Mo_{Se} (q = 0) (next to 3 Mo) in ordered W₀.₂₅Mo₀.₇₅SSe [Pmm2, No. 25] (24-atom cell) was studied in v2-sregTM, where its cell spin magnetic moment equals 2.04 μB and its maximum site-projected spin moment equals 1.768 μB.

Within r2SCAN+rVV10, Mo_{Mg} in trirutile magnesium ditantalate (1 in 4) is found to have a cell spin magnetic moment of 2 μB.

Within PBEsol, Cd_{Y} (site 2 of 2) in hexagonal yttrium indate [P6₃cm, No. 185] (1 in 6) is found to have a cell spin magnetic moment of 1.001 μB and a maximum site-projected spin moment of 0.111 μB.

Within r²SCAN, Co_{Mg} in trirutile-type Bi₂MgO₆ (1 in 4) (remark: doubtful: the moment doesn't fit the electron count, so bands are partly filled on this k-mesh) is found to have a cell spin magnetic moment of 3.333 μB and a maximum site-projected spin moment of 2.782 μB.

As substituting for Te (next to 3 Ba, 2 Ca and 1 Sr) in Ba2SrCaTe4 [P2/m] (12.5% As) was studied in optPBE-vdW, where its cell spin magnetic moment equals 0.949 μB and its maximum site-projected spin moment equals 0.272 μB.

Within LDA, Mn_{Co} (site 1 of 2) in Ru-Co compound Ru₇Co₃ [P6̄m2, No. 187] (16.7% Mn) (remark: doubtful) is found to have a cell spin magnetic moment of 4.857 μB.

Ni_{Cu} in NaCuTiS₃ (sodium copper titanium sulfide) [Pnma, No. 62] (1 in 8) was studied in r2SCAN+rVV10, where its cell spin magnetic moment equals 1 μB and its maximum site-projected spin moment equals 0.726 μB.

Within PBEsol, Ta_{Ag} in chalcopyrite silver indium diselenide (1 in 8) (remark: doubtful: the moment doesn't fit the electron count, so bands are partly filled on this k-mesh) is found to have a cell spin magnetic moment of 0.777 μB and a maximum site-projected spin moment of 0.358 μB.

Within rVV10, As substituting for Se (site 2 of 4) in In3Ga5Se4S4 [P3m1] (1 in 12) (remark: doubtful) is found to have a cell spin magnetic moment of 0.122 μB and a maximum site-projected spin moment of 0.045 μB.

Within SOGGA, V_{Ba} (q = 0) in Ba₂RuAlO₆ (barium ruthenium aluminum oxide) [Fm3̄m, No. 225] (30-atom cell) (remark: not the ground state; doubtful: the moment doesn't fit the electron count, so bands are partly filled on this k-mesh) is found to have a cell spin magnetic moment of 6.481 μB and a maximum site-projected spin moment of 1.573 μB.

Within HSE06, Pt substituting for Ni in Rh7Ni2 [P-31m] (1 in 6) (remark: doubtful) is found to have a cell spin magnetic moment of 13.33 μB.

Ge_{Si} in trimanganese silicide [P4/mmm, No. 123] (1 in 8) was studied in PBEsol (remark: doubtful: a label or description may not fit the structure that was computed), where its cell spin magnetic moment equals 8.511 μB and its maximum site-projected spin moment equals 1.928 μB.